Simulation summary

compound	space group	system	theory	result
monoclinic Hf₂TiMoC₂N₂	C2	-	r²SCAN	density of electronic states g(E) within roughly 0.4 eV on either side of the Fermi level 0.339 states/eV per atom; enthalpy of mixing ΔH_mix from the Imm2 end members Ti₃MoC₂N₂ and Hf₃MoC₂N₂ 29.17 meV/atom
cubic Y₄RhAl	F-43m	Ag_Rh defect, 1 out of 4	r²SCAN+SOC	density of electronic states g(E) within roughly 0.4 eV on either side of the Fermi level 0.847 states/eV per atom